CdHgMgTe₄Zn (space group Cm)
functional: r²SCAN
hole mass (harmonic mean over directions): 0.256 m_e
highest zone-centre vibration of the computed cell: 256.2 cm⁻¹
energy of mixing from MgHgZn2Te4 and MgHgCd2Te4 in the Cm structure: 5.735 meV/atom

beta-As2Te3 (space group R-3m), +0.8% biaxial strain in the (0001) plane
functional: HSE06+D3(BJ)
theoretical smallest direct gap: 0.242 eV
energy relative to the unstrained cell: 1.053 meV/atom
mean in-plane stress, positive in tension: 0.806 GPa
observed: unstrained As2Te3 (C2/m): band gap 1.0 eV (298 K)